Computed values

| crystal | symmetry | system | theory | remark | result | observed |
|---|---|---|---|---|---|---|
| NbAlSrBaO₆ | I4/mmm | - | rSCAN | - | computed band-gap energy 0.75 eV | - |
| ordered RuGe₀.₂₅Si₀.₇₅ | R3 | - | DFT (LDA) | - | unit-cell parameter a 6.630 Å; c lattice constant 8.217 Å | - |
| Ag₃Ni | Pm3̄m | (1 1 1) facet, film thickness 9.0 Å | WC | doubtful: it includes the strain energy of another functional's geometry | surface energy per unit area 1.17 J/m2 | - |
| zinc-blende Si₀.₅Ge₀.₅ | - | (1 1 0) facet, hydrogen-terminated film, 9.8 Å thick | DFT-PBEsol | - | film thickness t between the outermost non-hydrogen atom centers 7.778 Å; d_min (non-H atoms only) 2.382 Å | - |
| Cd₁₀SeSTe₈ | Cm | - | Stillinger-Weber (force field) | - | shear sound speed (polycrystalline) 1.947 km s⁻¹; Debye temperature from elastic constants 203.1 K | - |
| Cr₃Te | Fm3̄m | (1 1 0) facet, film thickness 8.3 Å | DFT (LDA) | - | mean density of states in a window of roughly ±0.2 eV centred on E_F 1.083 states/eV per atom; electron spin polarization in an energy window around E_F 15.27 %; maximum atom-resolved spin moment 1.042 μB | - |
| delafossite CoPtO₂ | - | (112̄0) facet, film thickness 4.2 Å | DFT-r2SCAN | - | mean nearest-neighbour distance 1.883 Å; slab thickness d between the centres of the outermost atoms 2.815 Å; minimum distance between any two atoms 1.849 Å | - |
| VHfO₄ | P2₁ | (0 0 1) facet, film thickness 5.0 Å | DFT-HSE06 | - | electron affinity (EA) 2.55 eV | - |
| ordered SrCl₁.₅I₀.₅ | P6̄m2 | - | DFT (LDA) | - | electron band mass 0.45 m0 | - |
| Hg₂Zn₇S₃Te₆ | Cm | - | rSCAN | doubtful: it includes the strain energy of another functional's geometry | mixing energy relative to Hg₃STe₂ and Zn₃STe₂ in the P3m1 structure 6.965 meV/atom | - |
| Heusler MnCo₂Si | - | (1 1 0) facet, film thickness 3.9 Å | DFT (LDA) | - | mean nearest-neighbour distance 2.325 Å; slab thickness d between the centres of the outermost atoms 2.195 Å; minimum distance between any two atoms 2.321 Å | - |
| GeSb₂SeTe₃ | R3m | two-dimensional crystal, 1 monolayer | rev-vdW-DF2 | doubtful | ionization potential (IP) 5.25 eV | - |
| palladium ditelluride | P3̄m1 | (112̄0) facet, film thickness 6.1 Å | PET-OMAD-S (machine-learned potential) | - | surface energy per unit area 0.65 J/m2 | - |
| Cu₃Pt | Pm3̄m | zinc at the platinum position, 1-in-8 replacement | optB86b-vdW | - | mean density of states in a window of roughly ±0.4 eV centred on E_F 0.336 states/eV per atom | - |
| ordered In₀.₅Ga₀.₅S | R3m | - | HSE06@PBE | - | computed direct band gap 1.570 eV | - |
| scheelite-type NaO₄I | - | (0 0 1) facet, film thickness 5.7 Å | HSEsol | - | computed band-gap energy 4.36 eV | - |
| Sn₂AgLi₂ | - | slab cut parallel to the (001) plane, ≈10-Å-thick layer with the outermost Li substituted by Cd, indices in the ordered crystal's lattice basis | DFT-PBE | doubtful | mean density of states in a window of roughly ±0.2 eV centred on E_F 0.532 states/eV per atom | - |
| CeAl3 | Pm-3m | - | PBEsol+D3(BJ) | - | computed band-gap energy 0.00 eV | CeAl3 (P63/mmc): band gap = 0 eV (a metal, no gap) |
| WSiC₂ | P3m1 | - | PET-OMat-S (machine-learned potential) | - | second-order elastic constant C44 64.14 GPa | - |
| hexagonal cadmium telluride | - | (101̄0) facet, film thickness 11.9 Å | DFT-PBEsol | - | ionization potential (IP) 5.27 eV | CdTe (F-43m): ionisation energy = 5.8 eV |
| SnGe | P63mc | neutral Sn-on-Ge antisite, 36-atom cell | DFT-PBEsol | - | mean outward displacement of first-shell atoms from the defect site 0.123 Å; maximum displacement of a host atom from its unrelaxed position 0.131 Å | - |
| ordered Sn₀.₂₅Si₀.₂₅Ge₀.₅ | R3m | (112̄0) facet, hydrogen-terminated film, 8.2 Å thick | DFT-r2SCAN | - | ionization potential (IP) 4.68 eV | - |
| AlGa₂P₃ | P3m1 | (112̄0) facet, film thickness 7.7 Å | PBE+D3 | - | ionization potential (IP) 5.44 eV | - |
| rock-salt TiN | Fm-3m | - | DFT-PBEsol | doubtful: it includes the strain energy of another functional's geometry | heat of formation -1.95 eV/atom | formation enthalpy = -338 kJ/mol (rock-salt (B1), 293 K) |
| Pb2SSe | - | sheet | DFT-PBEsol | doubtful | electron affinity (EA) 3.09 eV | - |
| 1T-tin diselenide | P3̄m1 | two-dimensional crystal, thickness of 2 layers | DFT (LDA) | - | ionization potential (IP) 6.07 eV | - |
| fluorite-type CoSi2 | Fm-3m | (111) surface, 15.3 Å film | vdW-DF-cx | - | mean density of states in a window of roughly ±0.2 eV centred on E_F 0.466 states/eV per atom | - |
| NiAl₃ | Pm3̄m | - | DFT-PBEsol | - | mean density of states in a window of roughly ±0.2 eV centred on E_F 0.486 states/eV per atom; average band velocity magnitude at E_F 6.953 10⁵ m/s | - |
| ordered PdGe₀.₅Si₀.₅ | Pmc2₁ | - | PET-OMat-S (machine-learned potential) | - | bulk modulus K 133 GPa | - |
| MoNbSe₄ | P6̄m2 | - | GFN1-xTB (tight binding) | doubtful: it relaxed to a cell whose proportions differ from the given one's by over 8% | mean density of states in a window of roughly ±0.4 eV centred on E_F 0.584 states/eV per atom | - |
| SnGe₄C | P3m1 | - | DFT-r2SCAN | - | unit-cell parameter a 3.883 Å; c lattice constant 9.700 Å | - |
| Au₂AgRb₃C₆N₆ | P1̄ | - | DFT-PBE | - | hole effective mass m_h* harmonically averaged over directions 2.117 m0; mixing energy relative to RbAuC₂N₂ and RbAgC₂N₂ in the R3̄ structure -0.483 meV/atom | - |